crystal; system; method; Al effective coordination number; d_mean(Al), bond length [Å]; Zr effective coordination number; d_mean(Zr), bond length [Å]; N effective coordination number; d_mean(N), bond length [Å]
Zr-doped layered hexagonal AlN with charge-compensating cation vacancies (Zr on 6.25%, vacancies on 2.08% of cation sites), layers held flat; fully relaxed, single Al44Zr3N48 SQS; r²SCAN+rVV10; 4.6; 1.948; 4.8; 2.090; 4.5; 1.955